Computed values

## amorphous Sn0.69Si0.23In0.08O1.96
r²SCAN+rVV10 results
remark: a learned potential made the glass; this method failed its lab check; its conductivities tend to be low
κAF(100 K): 0.366 W m⁻¹ K⁻¹
κAF(150 K): 0.478 W m⁻¹ K⁻¹
κAF(200 K): 0.554 W m⁻¹ K⁻¹
κAF(250 K): 0.607 W m⁻¹ K⁻¹
κAF(400 K): 0.692 W m⁻¹ K⁻¹
κAF(500 K): 0.719 W m⁻¹ K⁻¹

## amorphous Al0.4286N0.1429O0.4286, Cl_i defect, arithmetic mean over sites
HSE06 results
remark: this method failed its lab check in oxides; a learned potential made the glass; only 3 of 6 sites gave a value
effective correlation energy U for charge state 0: -0.31 eV

## amorphous Zr73Hf27 oxynitride with 49% N
r²SCAN+rVV10 results
remark: a learned potential made the glass
average BEC of Hf: 4.83 e
average BEC of N: -3.44 e
average BEC of O: -2.80 e
average BEC of Zr: 5.04 e

## amorphous Sb21Si15Te64
r²SCAN+rVV10 results
remark: a learned potential made the glass; its conductivities tend to be high
k_min(300 K) in the Cahill-Pohl model: 0.23 W m⁻¹ K⁻¹
glass-limit thermal conductivity from Cahill's formula for T ≫ ΘD: 0.23 W m⁻¹ K⁻¹
longitudinal acoustic velocity: 2.20 km s⁻¹
transverse sound velocity: 1.18 km s⁻¹

## amorphous Si0.59B0.41OxNy (N/(N+O) = 0.52)
r²SCAN+rVV10 results
remark: a learned potential made the glass; the cells have voids
dielectric constant (electronic part): 2.99
total static dielectric constant: 5.37

## amorphous Zr0.1667Si0.1667O0.6667, N_i defect, arithmetic mean over sites
HSE06 results
remark: this method failed its lab check; a learned potential made the glass
(+/0) charge transition level above the VBM: 2.45 eV
donor ionization energy (+/0): 3.12 eV
acceptor ionization energy (0/-): 2.91 eV
(0/-) charge transition level below the CBM: 2.66 eV
(-/2-) charge transition level above the VBM: 3.96 eV
(-/2-) charge transition level below the CBM: 1.60 eV

## amorphous Si0.42Hf0.32Ge0.26O2
r²SCAN+rVV10 results
remark: a learned potential made the glass; the cells have voids; this method failed its lab check; its conductivities tend to be low
κAF(100 K): 0.324 W m⁻¹ K⁻¹
κAF(150 K): 0.419 W m⁻¹ K⁻¹
κAF(200 K): 0.483 W m⁻¹ K⁻¹
κAF(250 K): 0.529 W m⁻¹ K⁻¹
κAF(400 K): 0.612 W m⁻¹ K⁻¹
κAF(500 K): 0.642 W m⁻¹ K⁻¹

## amorphous La58Ba42 oxide
r²SCAN+rVV10 results
remark: a learned potential made the glass
dielectric constant (electronic part): 3.97
total static dielectric constant: 23.4

## amorphous Zn0.36Sn0.3Ga0.29In0.05O1.47
r²SCAN+rVV10 results
remark: a learned potential made the glass
specific heat capacity in the harmonic approximation at 500 K: 0.510 J/g·K
specific heat capacity in the harmonic approximation at 600 K: 0.526 J/g·K

## amorphous Si65Mg23B12 oxynitride with 22% N
r²SCAN+rVV10 results
remark: a learned potential made the glass
average bond length d_avg: 1.750 Å
formation energy per atom: -2.438 eV atom⁻¹

## amorphous Zn72Sn18Hf10 oxide
r2SCAN results
remark: a learned potential made the glass
static relative permittivity εr: 13.933

## amorphous Ta0.53Zr0.26Ti0.16Ge0.05O2.265
r2SCAN results
remark: a learned potential made the glass
static relative permittivity εr: 19.617